DFT results

Q: What does HSE06 give for Si on Al's site next to Zn on Al's site in α-Al2O3 (space group R-3c) (in its lowest form at each charge) (remark: the pair may not be bound; its two charges lie on unlike sites or axes; not checked against measurements)?
A: The (2-/0) charge transition level above the VBM is 7.41 eV, the pressure derivative of the (0/-2) level position above the valence-band maximum is 41 meV/GPa and the shift per unit pressure of the (0/-2) trap depth measured from the conduction band edge, E_C − E_T is 10 meV/GPa.